Simulation summary

r2SCAN meta-GGA predicts that triclinic Ga2MgSSe3 in P1, #1 has an electron band mass of 0.23 m₀.

DFT (PBEsol) gives tetragonal Bi8PtZnRh2 in I4/mmm, #139 (remark: without LO-TO splitting) a highest-frequency Γ mode without LO–TO splitting of 133 cm^-1.

r2SCAN0 predicts that monoclinic YLaNa2Se4 in P2/m, #10 has a computed lowest direct band-gap energy E_dir of 3.753 eV.

DFT (PBEsol) predicts that TeSe3O in P1 (at 2 GPa) has an average volume per atom of 22 Å^3/atom.

PBE+U gives tetragonal SnCo6O8 in I4/mmm, #139 a lattice parameter a of 6.651 Å and a cell length c of 9.357 Å.

r2SCAN meta-GGA gives half-Heusler NiScSb an average volume per atom of 19 Å^3/atom.

r2SCAN meta-GGA gives Zr4AsSe5 in C2/m (-1.2% biaxial strain in the (001) plane) a largest Zr–ligand distance in the first coordination shell of 2.759 Å and a strain perpendicular to the (001) plane of 0.826 %.

r2SCAN meta-GGA predicts that rhombohedral Sn2CdPb2S5 in R-3m, #166 has a hole effective mass mh* harmonically averaged over directions of 0.225 m₀.

r2SCAN meta-GGA gives tetragonal Pd6InTe in P4/mmm, #123 (-1% uniaxial deformation along [110]) a strain averaged over the two transverse directions of 0.363 %.

r2SCAN meta-GGA predicts that monoclinic Au2Ni in C2/m, #12 has a magnetic moment per atom of 0.2 μB/atom.

DFT (PBEsol) predicts that monoclinic Pd11Mn3 in C2/m, #12 (cell parameters taken from Mn3Au11) has an average nearest-neighbor distance ⟨dNN⟩ of 2.827 Å and an average nearest-neighbor distance at the 12-coordinate Pd site of 2.849 Å.

DFT (PBEsol) predicts that Mn5Pd in P-62m has an average volume per atom of 11 Å^3/atom.

r2SCAN meta-GGA gives rhombohedral Cd6S5Se in R3m, #160 (1 GPa) an average volume per atom of 26 Å^3/atom.

r2SCAN meta-GGA gives ScTaC2 in Pmmn (-1% uniaxial strain along [100]) a mean density of states in a window of roughly ±0.2 eV centred on EF of 0.117 states/eV per atom, a strain energy of 1.718 meV per atom and a σ_uniaxial (tensile > 0) of -4.636 GPa.

HSE06 hybrid DFT predicts that trigonal KCsTeSe in P3m1, #156 has a mass per unit volume of 3.475 g/cm³, an average nearest-neighbor distance ⟨dNN⟩ of 3.090 Å, a lattice parameter a of 5.583 Å and an average nearest-neighbor distance at the 6-coordinate K site of 3.475 Å.

HSE06 hybrid DFT gives Cs2NaVClF5 in I4mm (spins alternating (101) planes) a magnetic moment per atom of 0.0 μB/atom.

SCAN predicts that rhombohedral KClF6 in R-3m, #166 (+1.6% (11-20) biaxial strain, out-of-plane dimension fixed) (remark: doubtful) has a hole effective mass mh* harmonically averaged over directions of 5.240 m₀.

SevenNet-l3i5 (machine-learned potential) gives orthorhombic Sn2GaAu2 in Cmc2_1, #36 a compression modulus of 50 GPa.

r2SCAN meta-GGA gives tetragonal AlNi2 in I4/mcm, #140 a mean density of states in a window of roughly ±0.2 eV centred on EF of 0.595 states/eV per atom.

HSE06 hybrid DFT predicts that rhombohedral ZnB2SiO6 in R-3, #148 has a computed band-gap energy of 7.3 eV.

SevenNet-0 (machine-learned potential) predicts that tetragonal SnAlFe in I4mm, #107 (cell parameters taken from FeAlGe) has a compression modulus of 317 GPa.

WC predicts that Li4HF3 in Pm-3m (+1.5% uniaxial strain along [111]) has a hole effective mass mh* harmonically averaged over directions of 2.101 m₀, a strain energy of 0.802 meV per atom and a σ_uniaxial (tensile > 0) of 2.020 GPa.

SG4 predicts that Rh4NiAuZn6 in I4/mmm has a mean density of states in a window of roughly ±0.4 eV centred on EF of 0.465 states/eV per atom.

HSE06@PBE gives Cs3SbBr6 in Fm-3m a computed band-gap energy of 3.6 eV.